Compound & Space group & System & Method & Remark & Result & measured \\
\hline
In2GeS & I-42d, tetragonal & - & DFT-HSE06 & - & formation energy from the elements -0.29 eV/atom & - \\
Ti5GaSb3 & P63/mcm, hexagonal & (11-22) face & DFT-r2SCAN & - & work function Φ 4.12 eV & - \\
Mo5Mn & P4/mmm & - & DFT-r2SCAN & - & formation energy from the elements 0.07 eV/atom & - \\
Sc2ZrN2 & Immm, orthorhombic & - & DFT-r2SCAN & - & atomic volume 14.2 Å^3/atom & - \\
NaGaGe2O6 & C2/c & - & DFT-HSE06 & - & net magnetic moment μ 0.00 μB/atom & - \\
YHf3N4 & R-3m, rhombohedral & - & DFT-r2SCAN & - & spin polarization P of the electric current (P < 0 for minority spin) 0.00 %; lowest Drude plasma frequency in any crystal direction 6.49 eV; ωp (maximum over directions) 7.11 eV; ρ × λ 10.1 10⁻¹⁶ Ω m²; ρλ along the best axis 9.4 10⁻¹⁶ Ω m²; resistivity × electron MFP, worst axis 11.8 10⁻¹⁶ Ω m² & - \\
MgZr4N5 & I4/m, tetragonal & - & DFT-r2SCAN & - & ΔR between polarizations at 633 nm 18 points; imaginary part of the interband dielectric function averaged over 800–2500 nm 13.0; volume-normalized absorption cross-section of a small spherical particle in water, averaged over λ = 700–1350 nm 3.7 μm² per μm³; volume-normalized absorption cross-section of a small spherical particle in water, averaged over λ = 400–700 nm 45.0 μm² per μm³ & - \\
Cr(BF4)F & C2/c & - & r²SCAN+U & - & incompressibility 13 GPa & - \\
Hf(CN2)2 & Pbcn, orthorhombic & - & DFT-r2SCAN & - & theoretical bandgap energy 3.11 eV & - \\
SrCu2O2 & I41/amd, tetragonal & - & a photodiode's simulation (drift-diffusion, with HSE06's gap and AMSET on r²SCAN+U's bands) & for evenly absorbed light, since the calculation absorbs none & photodiode f_3dB 0.31 GHz; saturation current density J_sat 86.1 A/cm² & - \\
Sr4BiO7 & P21, monoclinic & - & r²SCAN with the gap of HSE06, with independent particles & - & 248 nm k value of the film 0.47; refractive index n of the film at 248 nm 2.12 & - \\
Pd13Te2 & C2/m, monoclinic & - & DFT-r2SCAN & - & G 31 GPa; Young's modulus 87 GPa & - \\
YScO3 & Pnma, orthorhombic & - & PBE0 & - & theoretical bandgap energy 7.13 eV & YScO3 (amorphous): band gap 6.0 eV (film) \\
Ca3GaSbO7 & I4mm & - & DFT-HSE06 & - & net magnetic moment μ 0.00 μB/atom & - \\
ZrGeO4 & I41/amd & - & DFT-HSE06 & - & theoretical bandgap energy 6.31 eV & - \\
MnTa3Se8 & P-3m1, trigonal & gap: HSE06, wavelength: 365, period: 100, width: 30, height: 150 & r²SCAN+rVV10, with independent particles & - & refractive index n of the film at 365 nm 2.41; 365 nm k value of the film 0.91 & - \\
ordered Ba0.25Sr0.75TiO3 & I4mm, tetragonal & - & r²SCANh & - & atomic volume 12.1 Å^3/atom & - \\
TiPt4Zn3 & Pmma, orthorhombic & - & DFT-r2SCAN & - & red-green coordinate a* minus yellow-blue coordinate b* 0.2 & - \\
Ti8C4N & R-3m, rhombohedral & - & phonons alone in r²SCAN, at 300 K & - & electronic mean free path ℓ at room temperature from r²SCAN, with any spin–orbit coupling correction included 7.2 nm; resistivity due to phonon scattering at room temperature, calculated with the r2SCAN functional and any correction for spin-orbit interaction 39.17 uOhm cm & - \\
Ag2CdSnTe4 & I-42m, tetragonal & - & DFT-HSE06 & - & formation energy from the elements -0.32 eV/atom & - \\
SrOsSi & P4/nmm, tetragonal & (001) face & r²SCAN+rVV10 & - & work function Φ 2.60 eV & - \\
thortveitite-type In2Si2O7 & - & - & DFT-r2SCAN & - & largest principal value of the r2SCAN BTE lattice thermal conductivity tensor at room temperature 10.90 W m-1 K-1; κL(isotopically pure)/κL(natural) − 1 (r2SCAN, 300 K) 0.18 % & - \\
Sr2Cu2ZnO2S2 & I4/mmm, tetragonal & - & r²SCAN+rVV10 & - & atomic volume 15.5 Å^3/atom & - \\
Sr(N3)2 & Fddd, orthorhombic & - & DFT-r2SCAN & - & largest principal value of the r2SCAN BTE lattice thermal conductivity tensor at room temperature 1.76 W m-1 K-1 & - \\
Sc4CS2 & Cmmm, orthorhombic & (010) face & DFT-r2SCAN & - & surface energy 0.98 J/m2 & - \\
ordered CdGe0.5Si0.5P2 & I-4, tetragonal & - & DFT-HSE06 & - & net magnetic moment μ 0.00 μB/atom & - \\
Be2SnGeP4 & I-4 & (110) surface & DFT-r2SCAN & - & surface energy 1.04 J/m2 & - \\
Tl3RhF6 & Fm-3m, cubic & - & DFT-HSE06 & - & theoretical smallest direct band-gap energy Eg,dir 3.98 eV & - \\
LaBiF6 & Amm2, orthorhombic & start: r²SCAN & GW (G₀W₀@r²SCAN) & - & theoretical bandgap energy 7.99 eV & - \\
ordered Hg0.5Zn0.5GeAs2 & I-4, tetragonal & element: Hg & r²SCAN+rVV10, harmonic & - & square root of the one-axis MSD of mercury atoms at 298 K calculated with the r²SCAN functional 0.135 Å & - \\
Zn3BeTe4 & P-43m, cubic & - & r²SCAN0 & - & theoretical smallest direct band-gap energy Eg,dir 3.70 eV; theoretical band gap including spin-orbit coupling 3.37 eV; crystal density 5.53 g/cc; energy relative to competing phases 15 meV atom⁻¹ & - \\
Hg2SiTe4 & I-4 & - & r²SCAN+rVV10 & - & lattice contribution to the thermal conductivity along a at room temperature (Boltzmann transport, r2SCAN functional) 1.30 W m-1 K-1; lattice contribution to the thermal conductivity along b at room temperature (Boltzmann transport, r2SCAN meta-GGA) 1.30 W m-1 K-1; κL,c(300 K) from DFT (r2SCAN) + phonon BTE 0.88 W m-1 K-1; phonon MFP at 50% of cumulative κL at room temperature from the Boltzmann transport equation with r2SCAN 79.6 nm; direction-averaged phonon thermal conductivity of the isotopically pure crystal at room temperature from the Boltzmann transport equation with r2SCAN 1.17 W m-1 K-1; four-phonon scattering fraction for heat-carrying modes at room temperature from the Boltzmann transport equation with r2SCAN 16.3 % & - \\